Simulation summary

At the RPBE + harmonic transition-state theory on rescaled r2SCAN geometries and vibrations level, a single Cl atom inserted into amorphous Ti42Si8N50 (over-barrier hopping only, averaged over simulation cells) (remark: not checked against measurements; a most stable site has a host atom moved to another place, and a lower one may have been missed; the glass itself settled at a site, which makes this unsure; a site's energy may be too low, if the glass itself settled; the glass itself settled at a saddle, which makes this unsure; mostly host atoms move at a saddle, so the prefactor is poor; for H in metallic glasses such barriers are mostly above the measured ones; a learned potential made the glass; may be off by several orders of magnitude) shows a log10 of the diffusivity in m²/s (25 °C) of -67.6, a log10 of the diffusivity in m²/s (100 °C) of -55.4 and a log10 of the diffusivity in m²/s (400 °C) of -33.8. At the PBEsol + harmonic transition-state theory on rescaled r2SCAN geometries and vibrations level, boron interstitial migration in TiAlN2 (I4_1/amd, No. 141) (kick-out path with B replacing N, parallel to [001], the direction of lowest diffusivity) (remark: not checked against measurements; most of the impurity would be trapped at vacancies, so a measured diffusivity would be lower) shows a log10 of the diffusivity in m²/s (100 °C) of -21.4, a log10 of the diffusivity in m²/s (400 °C) of -14.9, a log10 of the diffusivity in m²/s (800 °C) of -11.8, an activation energy of diffusion (Arrhenius slope at 400 °C) of 1.09 eV and a log10 of the diffusion prefactor D0 in m²/s (400 °C) of -6.7. At the RPBE + harmonic transition-state theory on rescaled r2SCAN geometries and vibrations level, Cl migration by the interstitial mechanism in Ti5Si3 (P63/mcm) (in the slowest direction, within the (001) plane) (remark: not checked against measurements; one saddle of the network is mostly a move of host atoms, with an assumed prefactor) shows a log10 of the diffusivity in m²/s (100 °C) of -86.8, a log10 of the diffusivity in m²/s (400 °C) of -50.3, a log10 of the diffusivity in m²/s (800 °C) of -33.4, an activation energy of diffusion (Arrhenius slope at 400 °C) of 6.05 eV and a log10 of the diffusion prefactor D0 in m²/s (400 °C) of -5.0. According to PBEsol + harmonic transition-state theory on rescaled r2SCAN geometries and vibrations, oxygen interstitial migration in MoSi2 (moly disilicide) (I4/mmm, No. 139) (highest-D direction, (001) in-plane) (remark: not checked against measurements) has a log10 of the diffusivity in m²/s (100 °C) of -18.4, a log10 of the diffusivity in m²/s (400 °C) of -12.8, a log10 of the diffusivity in m²/s (800 °C) of -10.2, an activation energy of diffusion (Arrhenius slope at 400 °C) of 0.93 eV and a log10 of the diffusion prefactor D0 in m²/s (400 °C) of -5.8. At the RPBE + harmonic transition-state theory on rescaled r2SCAN geometries and vibrations level, B migration by the interstitial mechanism in Ta4N5 (I4/m) (in the fastest direction, along [001]) (remark: not checked against measurements; the barrier for three-dimensional diffusion is at rougher settings; one hop wasn't confirmed by a DFT saddle, so a barrier may be higher; a lower path may have been missed; most of the impurity would be trapped at vacancies, so a measured diffusivity would be lower) shows a log10 of the diffusivity in m²/s (100 °C) of -34.4, a log10 of the diffusivity in m²/s (400 °C) of -21.7, a log10 of the diffusivity in m²/s (800 °C) of -15.9, an activation energy of diffusion (Arrhenius slope at 400 °C) of 2.09 eV and a log10 of the diffusion prefactor D0 in m²/s (400 °C) of -6.1. At the PBEsol + harmonic transition-state theory on rescaled r2SCAN geometries and vibrations level, bromine interstitial migration in TiAl3 (titanium trialuminide) (I4/mmm, No. 139) (kick-out configuration with Br in place of Al at the energy minimum, transport in the fastest direction, lying within the (001) plane) (remark: not checked against measurements; one saddle of the network is mostly a move of host atoms, with an assumed prefactor; most of the impurity would be trapped at vacancies, so a measured diffusivity would be lower) shows a log10 of the diffusivity in m²/s (100 °C) of -19.9, a log10 of the diffusivity in m²/s (400 °C) of -14.5, a log10 of the diffusivity in m²/s (800 °C) of -11.9, an activation energy of diffusion (Arrhenius slope at 400 °C) of 0.91 eV and a log10 of the diffusion prefactor D0 in m²/s (400 °C) of -7.7. According to RPBE + harmonic transition-state theory on rescaled r2SCAN geometries and vibrations, helium interstitial migration in Pd2Si (dipalladium silicide) (P-62m, No. 189) (highest-D direction, (001) in-plane) (remark: not checked against measurements) has a log10 of the diffusivity in m²/s (100 °C) of -29.7, a log10 of the diffusivity in m²/s (400 °C) of -19.2, a log10 of the diffusivity in m²/s (800 °C) of -14.4, an activation energy of diffusion (Arrhenius slope at 400 °C) of 1.73 eV and a log10 of the diffusion prefactor D0 in m²/s (400 °C) of -6.3. According to RPBE + harmonic transition-state theory on rescaled r2SCAN geometries and vibrations, sulfur interstitial migration in WC (tungsten monocarbide) (P-6m2, No. 187) (S sitting on an C site, C displaced, lowest-diffusivity direction, parallel to [001]) (remark: not checked against measurements; the small cell strains the saddle, raising its energy; a lower path may have been missed; most of the impurity would be trapped at vacancies, so a measured diffusivity would be lower) has a log10 of the diffusivity in m²/s (100 °C) of -72.8, a log10 of the diffusivity in m²/s (400 °C) of -43.5, a log10 of the diffusivity in m²/s (800 °C) of -30.0, an activation energy of diffusion (Arrhenius slope at 400 °C) of 4.86 eV and a log10 of the diffusion prefactor D0 in m²/s (400 °C) of -7.1. According to PBEsol + harmonic transition-state theory on rescaled r2SCAN geometries and vibrations, iodine interstitial migration in TiSi2 (titanium disilicide) (Fddd, No. 70) (stable configuration: substitutional I plus the Si it ejects, parallel to [001], the direction of highest diffusivity, shortest cell edge a, longest c) (remark: not checked against measurements; the small cell strains the interstitial, raising its energy; the small cell strains the saddle, raising its energy; one saddle of the network is mostly a move of host atoms, with an assumed prefactor; one hop wasn't confirmed by a DFT saddle, so a barrier may be higher; most of the impurity would be trapped at vacancies, so a measured diffusivity would be lower) has a log10 of the diffusivity in m²/s (100 °C) of -46.0, a log10 of the diffusivity in m²/s (400 °C) of -28.3, a log10 of the diffusivity in m²/s (800 °C) of -20.1, an activation energy of diffusion (Arrhenius slope at 400 °C) of 2.94 eV and a log10 of the diffusion prefactor D0 in m²/s (400 °C) of -6.3. At the r2SCAN + harmonic transition-state theory level, helium interstitial migration in Ti (titanium) (P6_3/mmc, No. 194) (in the direction of most rapid transport, [001]) (remark: not checked against measurements) shows a log10 of the diffusivity in m²/s (100 °C) of -9.7, a log10 of the diffusivity in m²/s (400 °C) of -7.7, a log10 of the diffusivity in m²/s (800 °C) of -6.8, an activation energy of diffusion (Arrhenius slope at 400 °C) of 0.33 eV and a log10 of the diffusion prefactor D0 in m²/s (400 °C) of -5.2. According to PBEsol + harmonic transition-state theory on rescaled r2SCAN geometries and vibrations, F migration by the interstitial mechanism in Ti2CN (I41/amd) (at rest F takes a site of N and pushes that atom out, in the fastest direction, along [001]) (remark: not checked against measurements; the lowest interstitial has a host atom off its site, which may take a high barrier to reach; in the undisturbed crystal it would dissolve less, bind to vacancies much more strongly and perhaps move faster; most of the impurity would be trapped at vacancies, so a measured diffusivity would be lower; reaching this path from the most stable site may cost more) has a log10 of the diffusivity in m²/s (100 °C) of -44.1, a log10 of the diffusivity in m²/s (400 °C) of -27.7, a log10 of the diffusivity in m²/s (800 °C) of -20.1, an activation energy of diffusion (Arrhenius slope at 400 °C) of 2.72 eV and a log10 of the diffusion prefactor D0 in m²/s (400 °C) of -7.3. At the r2SCAN + harmonic transition-state theory level, argon interstitial migration in CoSi2 (cobalt disilicide) (Fm-3m, No. 225) (in its equilibrium configuration Ar kicks out a host Co atom and occupies its site) (remark: not checked against measurements; the small cell strains the saddle, raising its energy; one saddle of the network is mostly a move of host atoms, with an assumed prefactor; an unconverged hop may be higher; a lower path may have been missed) shows a log10 of the diffusivity in m²/s (100 °C) of -48.0, a log10 of the diffusivity in m²/s (400 °C) of -29.4, a log10 of the diffusivity in m²/s (800 °C) of -20.9, an activation energy of diffusion (Arrhenius slope at 400 °C) of 3.08 eV and a log10 of the diffusion prefactor D0 in m²/s (400 °C) of -6.4. According to RPBE + harmonic transition-state theory on rescaled r2SCAN geometries and vibrations, a single Br atom inserted into amorphous TiSi (over-barrier hopping only, averaged over simulation cells) (remark: not checked against measurements; a site's energy may be too low, if the glass itself settled; a most stable site has a host atom moved to another place, and a lower one may have been missed; a saddle's energy may be too low, if the glass itself settled; an unconverged hop may be higher; the chain of hops may not join up in DFT; mostly host atoms move at a saddle, so the prefactor is poor; for H in metallic glasses such barriers are mostly above the measured ones; a learned potential made the glass; may be off by several orders of magnitude) has a log10 of the diffusivity in m²/s (25 °C) of -53.8, a log10 of the diffusivity in m²/s (100 °C) of -44.4 and a log10 of the diffusivity in m²/s (400 °C) of -27.8. According to PBEsol + harmonic transition-state theory on rescaled r2SCAN geometries and vibrations, chlorine interstitial migration in Mo2C (molybdenum hemicarbide) (Pbcn, No. 60) (in the direction of most rapid transport, [001]) (remark: not checked against measurements; the lowest interstitial has a host atom off its site, which may take a high barrier to reach; in the undisturbed crystal it would dissolve less, bind to vacancies more strongly and perhaps move faster; the small cell strains the saddle, raising its energy; one saddle of the network is mostly a move of host atoms, with an assumed prefactor; most of the impurity would be trapped at vacancies, so a measured diffusivity would be lower; reaching this path from the most stable site may cost more) has a log10 of the diffusivity in m²/s (100 °C) of -16.0, a log10 of the diffusivity in m²/s (400 °C) of -12.0, a log10 of the diffusivity in m²/s (800 °C) of -10.1, an activation energy of diffusion (Arrhenius slope at 400 °C) of 0.67 eV and a log10 of the diffusion prefactor D0 in m²/s (400 °C) of -7.0. At the r2SCAN + harmonic transition-state theory level, chlorine interstitial migration in Ag (elemental silver) (Fm-3m, No. 225) (remark: not checked against measurements; most of the impurity would be trapped at vacancies, so a measured diffusivity would be lower) shows a log10 of the diffusivity in m²/s (100 °C) of -10.3, a log10 of the diffusivity in m²/s (400 °C) of -8.5, a log10 of the diffusivity in m²/s (800 °C) of -7.7, an activation energy of diffusion (Arrhenius slope at 400 °C) of 0.29 eV and a log10 of the diffusion prefactor D0 in m²/s (400 °C) of -6.4. At the PBEsol + harmonic transition-state theory on rescaled r2SCAN geometries and vibrations level, boron interstitial migration in V (vanadium metal) (Im-3m, No. 229) (remark: the same calculation in r2SCAN missed its lab check on diffusivities; run without spin, though r2SCAN would give the crystal moments) shows a log10 of the diffusivity in m²/s (100 °C) of -13.4, a log10 of the diffusivity in m²/s (400 °C) of -10.1, a log10 of the diffusivity in m²/s (800 °C) of -8.5, an activation energy of diffusion (Arrhenius slope at 400 °C) of 0.55 eV and a log10 of the diffusion prefactor D0 in m²/s (400 °C) of -6.0.